First-principles data

Q: What does B3LYP-D4/C-PCM with no outer waters give for aqueous-phase [BF$_{4}$]− (four-coordinate tetrahedral, total spin 0)?
A: The bond length from B to F is 1.411 Å.

Q: What does B3LYP-D4/C-PCM with no outer waters give for [BF$_{3}$(H$_{2}$O)] in aqueous solution (four-coordinate tetrahedral, total spin 0)?
A: The bond length from B to F is 1.382 Å and the bond length from B to water is 1.574 Å.